{"compound": "mercuric chloride (HgCl2)", "space_group": "R-3m, no. 166", "method": "HSE", "computed least direct gap [eV]": 3.46, "experiment": "HgCl2 (Pnma): band gap 4.4 eV"}
{"compound": "ScAl3C3", "space_group": "P63/mmc", "method": "r²SCAN+rVV10", "computed least direct gap [eV]": 1.71}
{"compound": "NbSeBr", "space_group": "R3m, no. 160", "method": "r²SCAN+rVV10", "computed least direct gap [eV]": 1.28}
{"compound": "CsCo2TaSe6", "space_group": "P-31m", "method": "HSE", "computed least direct gap [eV]": 0.91}
{"compound": "Na2TiMoO6 (sodium titanium molybdenum oxide)", "space_group": "R3, no. 146", "method": "HSE", "computed least direct gap [eV]": 4.75, "density [g/cm³]": 3.89, "energy above competing phases [meV/atom]": 52}
{"compound": "MoS2", "space_group": "P-6m2", "method": "HSE", "computed least direct gap [eV]": 2.13}
{"compound": "barium perrhenate (BaRe2O8)", "space_group": "C2/m, no. 12", "method": "r²SCAN", "computed least direct gap [eV]": 4.22}
{"compound": "K2LiS3C3N3", "space_group": "Pna2_1, no. 33", "method": "HSE", "computed least direct gap [eV]": 5.71}
{"compound": "Mg6SbAsN2", "space_group": "P4/mmm, no. 123", "method": "HSE", "computed least direct gap [eV]": 1.69, "computed band gap with spin-orbit coupling [eV]": 1.58, "density [g/cm³]": 3.94, "energy above competing phases [meV/atom]": 7}
{"compound": "SrIrH7 (strontium iridium hydride)", "space_group": "P2_12_12, no. 18", "method": "HSE", "computed least direct gap [eV]": 4.16}
{"compound": "CsAuO (cesium gold oxide)", "space_group": "I4/mmm, no. 139", "method": "HSE", "computed least direct gap [eV]": 2.50}
{"compound": "Li3ClF6", "space_group": "Cm, no. 8", "method": "HSE", "computed least direct gap [eV]": 5.86, "energy above competing phases [meV/atom]": 77}